DFT results

WMnLiCl6 (space group P312, trigonal) was studied in r²SCAN with spin-orbit coupling, self-consistent, where its magnetic anisotropy constant K (r²SCAN, self-consistent) equals 1.26 MJ/m³ and its MCA energy per magnetic atom calculated self-consistently with r²SCAN equals 0.800 meV.

M'-type TaGdO4 was studied in PBE, where its bulk elastic modulus equals 136 GPa.

NbHTe2 (space group P63/mmc) was studied in HSE06, where its calculated electronic band gap equals 1.57 eV.

Within PBE, GaAuZr (space group P-6m2, hexagonal) is found to have an atomic volume of 18.8 Å3/atom.

6H-perovskite Ru2Ba3NaO9 was studied in r²SCAN, where its max. atomic moment equals 1.17 μB, its magnetization equals 0.00 T, its magnitude of the spin polarization at the Fermi level equals 0.0 % and its lowest energy among non-FM spin configurations, referenced to FM equals -21 meV per magnetic atom.

Within PBE, B4O5S (space group C2, monoclinic) is found to have a calculated lowest direct bandgap of 5.14 eV.

Within r²SCAN+rVV10, CuBaLi3Se3 (space group R3m, rhombohedral) is found to have a heat of formation of -1.38 eV per atom.

WO2Cl (space group Imm2) was studied in r²SCAN, where its heat of formation equals -1.82 eV per atom.

MgSrRb2P2 (space group Ibam, orthorhombic) was studied in r²SCAN+rVV10, where its atomic volume equals 31.3 Å3/atom.

Within optB86b-vdW, SnMgSr (space group P6_3mc, hexagonal) is found to have a crystallographic density Dx of 4.38 g/cm3, a decomposition energy (negative if stable) of 41 meV per atom and a density of states at the Fermi energy of 0.11 per eV per atom.

PuNa2F6 (space group P-3, trigonal) was studied in HSE06, where its max. atomic moment equals 3.55 μB, its magnetization equals 0.40 T and its lowest energy among non-FM spin configurations, referenced to FM equals 0.0 meV per magnetic atom.

Within PBE, Co3Mn3Ge2S (space group P-62m, hexagonal) is found to have a heat of formation of -0.20 eV per atom.

Within r²SCAN+rVV10, RhI3 (space group C2/m) is found to have a heat of formation of -0.36 eV per atom. Experiment gives it a formation enthalpy of -40 kcal/mol (298 K).

CsCuO3H3 (space group Cmcm, orthorhombic) was studied in r²SCAN, where its atomic volume equals 13.5 Å3/atom.

Within r²SCAN+rVV10, GaReCl8 (space group Cmcm) is found to have an atomic volume of 25.9 Å3/atom.

CuSrTeF (space group P4/nmm, tetragonal) was studied in r²SCAN, where its crystallographic density Dx equals 5.98 g/cm3, its decomposition energy (negative if stable) equals 6 meV per atom and its cohesive energy equals 4.33 eV per atom.

UNCl (space group P4/nmm, tetragonal) was studied in r²SCAN, where its crystallographic density Dx equals 8.77 g/cm3, its decomposition energy (negative if stable) equals -74 meV per atom and its cohesive energy equals 5.88 eV per atom.

Within r²SCAN, W2UB6 (space group R-3m, rhombohedral) (remark: the magnetic order is undecided) is found to have a magnetic moment per atom of 0.12 μB/atom.

Rb2Au2ZnAs2 (space group C2/m) was studied in r²SCAN, where its atomic volume equals 34.4 Å3/atom.

Within r²SCANh, La2PH3 (space group P-3m1) is found to have a heat of formation of -1.14 eV per atom.

Within r²SCAN, LiNa3Ge2O6 (space group P2_1, monoclinic) is found to have an atomic volume of 13.0 Å3/atom.

Within r²SCAN, Be2IrMn (space group Fm-3m, cubic) is found to have a crystallographic density Dx of 10.30 g/cm3, a cohesive energy of 5.02 eV per atom and a density of states at the Fermi energy of 0.208 per eV per atom.

Ac4Pd5Bi (space group Immm) was studied in r²SCAN, where its crystallographic density Dx equals 10.10 g/cm3, its decomposition energy (negative if stable) equals 58 meV per atom, its cohesive energy equals 4.57 eV per atom and its density of states at the Fermi energy equals 0.56 per eV per atom.

Within r²SCAN, Sn2CdFeCa2 (space group P4/nmm, tetragonal) is found to have an atomic volume of 25.4 Å3/atom.